Simulation summary

Q: What does HSE06 hybrid DFT give for hexagonal CuSnY in P63mc?
A: The formation energy is -0.73 eV per atom.

Q: What does SOGGA give for tetragonal InP in I4/m (at p = 0.5 GPa)?
A: The calculated band gap is 0.00 eV.
Experiment gives InP (sphalerite, F-43m) at ambient pressure a band gap of 1.3 eV.

Q: What does DFT-LDA give for tetragonal MoNb6Zn in I4/mmm?
A: The density of states within about 0.2 eV of the Fermi level is 1.109 states/eV per atom.

Q: What does PET-OMAD-S+D3(BJ) (machine-learned potential) give for orthorhombic GaInTe3 in Cmc21?
A: The volume is 29.4 Å³ per atom.

Q: What does PET-OMAD-S (machine-learned potential) give for rhombohedral B2Ba2MgO6 in R-3m (remark: without LO-TO splitting)?
A: The highest zone-center phonon is 1207 cm⁻¹.

Q: What does DFT-LDA give for tetragonal AsCa2NSr in P4/mmm (remark: doubtful: the gap is so narrow that the bands may be inverted)?
A: The hole mass (harmonic mean over directions) is 0.108 m_e.

Task: estimate the r2SCAN meta-GGA result for tetragonal InTi3 in I4/mmm (uniaxially strained by +2% along [001], zero transverse strain) (remark: without LO-TO splitting).
Answer: highest zone-center phonon 268 cm⁻¹

Task: estimate the DFT (PBEsol) result for Cu2AlBSe4 in I-4.
Answer: lowest optical phonon at the zone centre (negative if imaginary) 65.67 cm⁻¹, mean electronic relative permittivity 9.118 and long-wavelength refractive index (mean over directions) 3.020

Task: estimate the DFT (PBEsol) result for tetragonal ordered AgGe0.5Sn0.5 in P4/mmm.
Answer: volume 19.2 Å³ per atom

Q: What does DFT (PBEsol) give for tetragonal BNi in I41/amd?
A: The density of states within about 0.2 eV of the Fermi level is 0.576 states/eV per atom.

Q: What does DFT (PBEsol) give for tetragonal ordered AlAs0.2Sb0.8 in I-4?
A: The volume is 27.9 Å³ per atom.

Q: What does MS-PBEl give for HfVGe2 in Imm2 (remark: doubtful: the cell isn't fully relaxed)?
A: The density of states within about 0.2 eV of the Fermi level is 0.861 states/eV per atom and the mean Fermi velocity is 2.307 10⁵ m/s.

Q: What does HSE12s give for cubic GaGd3O in Pm-3m (-2.4% [001] uniaxial strain) (remark: not the ground state)?
A: The density of states within about 0.2 eV of the Fermi level is 0.457 states/eV per atom, the spin polarisation near the Fermi level is 40.58 %, the largest spin moment on one atom is 7.192 μB, the energy relative to the unstrained cell is 4.302 meV/atom and the uniaxial stress, positive in tension is -2.455 GPa.

Task: estimate the SevenNet-l3i5 (machine-learned potential) result for tetragonal O4PtTi in I41md.
Answer: lowest optical phonon at the zone centre (negative if imaginary) 95.87 cm⁻¹

Task: estimate the PET-OMAD-S+D3(BJ) (machine-learned potential) result for rhombohedral In6O12W in R-3 ((0001) in-plane biaxial strain of +3%).
Answer: energy relative to the unstrained cell 16.53 meV/atom and mean in-plane stress, positive in tension 6.850 GPa

Q: What does HSE06 hybrid DFT give for monoclinic BrCl2HRb4 in P2/m (remark: without LO-TO splitting)?
A: The highest zone-center phonon is 435 cm⁻¹.

Q: What does HSE06 hybrid DFT give for tetragonal Ag2Ga2La in I4/mmm (remark: doubtful: it includes the strain energy of another functional's geometry)?
A: The formation energy is -0.46 eV per atom.

Q: What does DFT (PBEsol) give for trigonal Cu2GeLa6Se14Si in P3?
A: The lowest optical phonon at the zone centre (negative if imaginary) is 44.61 cm⁻¹.

Task: estimate the DFT (PBEsol) result for rhombohedral MgN2Ta in R-3m (remark: without LO-TO splitting).
Answer: highest zone-center phonon 688 cm⁻¹

Q: What does MACE-MPA-0 (machine-learned potential) give for trigonal AgAu2CaZn2 in P-3m1 ((0001) in-plane biaxial strain of -2%)?
A: The volume is 19.6 Å³ per atom.

Q: What does PBEsol+D3(BJ) give for CuAu-ordered GaAs0.5P0.5?
A: The energy of mixing from GaP and GaAs in the F-43m structure is 6.383 meV/atom.

Task: estimate the r2SCAN meta-GGA result for rhombohedral BaTe2Y in R-3m.
Answer: density of states within about 0.2 eV of the Fermi level 0.458 states/eV per atom, mean Fermi velocity 5.711 10⁵ m/s, Drude plasma energy (mean over directions) 3.762 eV, Drude plasma energy (in the basal plane) 3.904 eV, Drude plasma energy (along c) 3.462 eV and resistivity times mean free path, ρλ (mean over directions) 22.67 10⁻¹⁶ Ω m²

Q: What does r2SCAN meta-GGA give for FeB-type MnB in Pnma (-2% biaxial strain in the (100) plane)?
A: The density of states within about 0.2 eV of the Fermi level is 0.224 states/eV per atom, the spin polarisation near the Fermi level is -15.01 %, the largest spin moment on one atom is 2.211 μB, the energy relative to the unstrained cell is 12.19 meV/atom and the mean in-plane stress, positive in tension is -12.04 GPa.

Q: What does HSEsol give for monoclinic Ca2MoO5 in C2 (at p = 3 GPa)?
A: The calculated smallest direct gap is 4.693 eV.

Task: estimate the DFT (PBEsol) result for rhombohedral Cd3MgS3Se in R3m (remark: without LO-TO splitting).
Answer: highest zone-center phonon 327 cm⁻¹

Task: estimate the PET-OMat-S (machine-learned potential) result for rhombohedral Li4Sb2Sr in R-3m.
Answer: volume 23.4 Å³ per atom

Q: What does DFT (PBEsol) give for tetragonal Ba2F2Te2Zn in P-4m2 (+3.38% shear deformation between [001] and [100])?
A: The energy relative to the unstrained cell is 2.811 meV/atom and the shear stress is 1.032 GPa.

Q: What does r2SCAN meta-GGA give for rhombohedral ordered Sc0.5Al0.5N in R-3m?
A: The volume is 9.8 Å³ per atom.

Q: What does r²SCAN+SOC give for rhombohedral Ga3Ta2Zn in R-3m?
A: The formation energy is -0.15 eV per atom.

Q: What does DFT-LDA give for orthorhombic AgPt2Zn in Pmmm?
A: The lowest optical phonon at the zone centre (negative if imaginary) is 79.58 cm⁻¹.

Q: What does DFT (PBEsol) give for cubic CuGaRhTi in F-43m (at the lattice parameters of TiRhCuSn) (remark: without LO-TO splitting)?
A: The highest zone-center phonon is 192 cm⁻¹.

Q: What does DFT (PBEsol) give for monoclinic RuSi2Ti2 in C2/m?
A: The volume is 14.5 Å³ per atom.